{"formula": "Rb2VBr4Cl2", "sg": "I4/mmm, tetragonal", "xc": "r²SCAN+rVV10", "density [g/cm³]": 3.86, "energy above competing phases [meV/atom]": -1, "cohesive energy [eV/atom]": 3.31}
{"formula": "CrOF", "sg": "P4_2/m, tetragonal", "xc": "r²SCAN+U", "density [g/cm³]": 4.56, "energy above competing phases [meV/atom]": 43}
{"formula": "Sr12(O2)13", "sg": "P-1, triclinic", "xc": "r2SCAN", "density [g/cm³]": 4.33, "energy above competing phases [meV/atom]": 34, "cohesive energy [eV/atom]": 4.47}
{"formula": "SrMn4O8", "sg": "P-1, triclinic", "xc": "r²SCAN+U", "density [g/cm³]": 4.62, "energy above competing phases [meV/atom]": 168}
{"formula": "YAlF6", "sg": "R-3, rhombohedral", "xc": "r2SCAN", "density [g/cm³]": 3.26, "energy above competing phases [meV/atom]": 42, "cohesive energy [eV/atom]": 5.76}
{"formula": "CsPrTe2", "sg": "R-3m, rhombohedral", "xc": "PBE", "density [g/cm³]": 5.11, "energy above competing phases [meV/atom]": -79}
{"formula": "Na3Nb3O6(BO3)2", "sg": "Pc, monoclinic", "xc": "r2SCAN", "density [g/cm³]": 3.94, "energy above competing phases [meV/atom]": 21, "cohesive energy [eV/atom]": 6.14}
{"formula": "Na2FeNS", "sg": "I2_12_12_1, orthorhombic", "xc": "r2SCAN", "density [g/cm³]": 3.03, "energy above competing phases [meV/atom]": 250, "cohesive energy [eV/atom]": 3.48}
{"formula": "ScCoH4", "sg": "Cmcm, orthorhombic", "xc": "r2SCAN", "density [g/cm³]": 4.17, "cohesive energy [eV/atom]": 3.44, "states at Fermi level [per eV per atom]": 0.29}
{"formula": "TaBe2C2", "sg": "I4/mmm, tetragonal", "xc": "r2SCAN", "density [g/cm³]": 9.18, "energy above competing phases [meV/atom]": 505, "cohesive energy [eV/atom]": 6.10, "states at Fermi level [per eV per atom]": 0.28}
{"formula": "RbCo3O6", "sg": "C2/m, monoclinic", "xc": "r²SCAN+U", "density [g/cm³]": 4.35, "energy above competing phases [meV/atom]": -8}
{"formula": "RbVSe2", "sg": "Fddd, orthorhombic", "xc": "r²SCAN+rVV10", "density [g/cm³]": 4.04, "energy above competing phases [meV/atom]": 64, "cohesive energy [eV/atom]": 3.93}
{"formula": "inverse spinel copper ferrite", "sg": "Imma, orthorhombic", "xc": "r2SCAN", "density [g/cm³]": 5.30, "cohesive energy [eV/atom]": 4.79, "observed": "CuFe2O4 (phase not stated): density 5.42 g/cm³ (X-ray density)"}
{"formula": "Sc4CoGe", "sg": "P4/mcc, tetragonal", "xc": "r2SCAN", "density [g/cm³]": 4.29, "energy above competing phases [meV/atom]": 91, "cohesive energy [eV/atom]": 4.54, "states at Fermi level [per eV per atom]": 0.39}
{"formula": "LiYZnBi2", "sg": "P6_3/mmc, hexagonal", "xc": "r2SCAN", "density [g/cm³]": 7.19, "energy above competing phases [meV/atom]": 107, "cohesive energy [eV/atom]": 2.88, "states at Fermi level [per eV per atom]": 0.15}
{"formula": "LiAgF4", "sg": "C2/c", "xc": "r2SCAN", "density [g/cm³]": 4.42, "energy above competing phases [meV/atom]": -49, "cohesive energy [eV/atom]": 3.22}